Calculated properties

AgAlHfSe4 (space group I-4) by r2SCAN → calculated smallest direct gap 2.425 eV
PdCu2Ag (space group P4/mmm) by PBEsol → lowest zone-center optical phonon frequency (negative if imaginary) 114.6 cm⁻¹
LiAgC2 (space group P-6m2) by PBEsol → a-axis lattice constant 3.753 Å, lattice parameter c 5.269 Å, mass per unit volume 3.586 g/cm^3, ⟨dNN⟩ 1.690 Å
ScPtSi (space group I41md) by r2SCAN → near-Fermi-level density of states (DOS, window half-width ≈ 0.2 eV) 0.567 states/eV per atom
Hf3NbFe4 (space group P4/mmm) by SevenNet-l3i5 (machine-learned potential) → atomic volume 15 Å³ per atom
Co4PtRh3 (space group R3m) by PBEsol → net magnetization 1.0 μB/atom
Mo2Co5Ir (space group Amm2) by SevenNet-l3i5 (machine-learned potential) → polycrystalline shear modulus in the Voigt-Reuss-Hill approximation 80.06 GPa, Young's modulus E in the Hill approximation 218.1 GPa, Poisson's ratio νH in the Hill approximation 0.362, longitudinal sound velocity vl (polycrystalline) 5.679 km s⁻¹, vt (polycrystal) 2.640 km s⁻¹, Debye temperature from elastic constants 383.8 K
rutile WO2 (space group P42/mnm), at 4.5 GPa by HSE06 → near-Fermi-level density of states (DOS, window half-width ≈ 0.2 eV) 0.146 states/eV per atom
Ag3AsSe3 (space group R3c) by HSE06@PBE → calculated smallest direct gap 1.789 eV
Cu4Zr2Te5S (space group Cm), (001)-plane biaxial strain: +4.5%, cell clamped out of plane by r2SCAN → strain energy per atom 33.26 meV atom⁻¹, average in-plane stress (σxx + σyy)/2 (tensile > 0) 4.445 GPa
Ti3Ir (space group P4/mmm) by r2SCAN → near-Fermi-level density of states (DOS, window half-width ≈ 0.2 eV) 1.445 states/eV per atom, avg. Fermi velocity vF 2.885 10⁵ m/s, polycrystalline shear modulus in the Voigt-Reuss-Hill approximation 70.80 GPa, Young's modulus E in the Hill approximation 187.3 GPa, E − E(Pm-3n) 59.82 meV atom⁻¹, Poisson's ratio νH in the Hill approximation 0.323
Fe2CdSi (space group P4/mmm) by r2SCAN-L (remark: doubtful) → atomic volume 13 Å³ per atom
ZnV2O4 (space group I4_1/amd) by r2SCAN → 589 nm reflectivity 15.65 %, real part of the complex refractive index at 589 nm 2.280, k (589 nm) 0.230, real part of the complex refractive index at 193 nm 2.856, k (193 nm) 1.014
Ta2Zn2C (space group R-3m) by PBEsol → elastic stiffness coefficient c33 222.1 GPa, elastic stiffness coefficient c44 25.41 GPa, Poisson's ratio νH in the Hill approximation 0.377, longitudinal sound velocity vl (polycrystalline) 4.112 km s⁻¹, vt (polycrystal) 1.829 km s⁻¹, Debye temperature from elastic constants 253.1 K
TaCu (space group Cmcm) by r2SCAN → a-axis lattice constant 2.661 Å, lattice parameter b 10.53 Å, lattice parameter c 4.221 Å, mass per unit volume 13.73 g/cm^3, ⟨dNN⟩ 2.575 Å
Y2Cu2O5 (space group P4_2/m) by PBEsol → near-Fermi-level density of states (DOS, window half-width ≈ 0.4 eV) 0.344 states/eV per atom, polycrystalline shear modulus in the Voigt-Reuss-Hill approximation 52.73 GPa, Young's modulus E in the Hill approximation 142.6 GPa, elastic stiffness coefficient c11 244.3 GPa, elastic stiffness coefficient c12 111.5 GPa, elastic stiffness coefficient c13 93.92 GPa